Calculations on HfPtS4 (P2/m) with GW (G₀W₀@PBE) yield a theoretical smallest valence-to-conduction band gap at the same k-point of 1.511 eV. With DFT-HSE06, we obtain for a 2D sheet of SnSeTe (remark: doubtful: this k-mesh is coarse for a metal) an E_vac − EF of 5.1 eV.